{"formula": "initially bare MgO(100), then modified (O replaced by 2 F: 5.7 per nm²)", "case": "recoil ejection of MgF from the surface, kick along the outward normal to the group MgF as a whole with ligands that it shared with its neighbours, which has 1 Mg-O, 3 Mg-F and 2 F-Mg bonds to the surface and whose Mg lies 0.16 Å below the highest atom, 1.41 nm² cell at 0 K, one trajectory after a recoil of 16.85 eV", "xc": "r2SCAN molecular dynamics", "force pulling the MgF fragment back toward the surface at 6.25 fs [eV/Å]": 2.65, "force pulling the MgF fragment back toward the surface at 12.56 fs [eV/Å]": 3.76, "force pulling the MgF fragment back toward the surface at 18.97 fs [eV/Å]": 4.20, "force pulling the MgF fragment back toward the surface at 25.47 fs [eV/Å]": 3.79, "force pulling the MgF fragment back toward the surface at 33.14 fs [eV/Å]": 3.20, "force pulling the MgF fragment back toward the surface at 41.96 fs [eV/Å]": 2.84}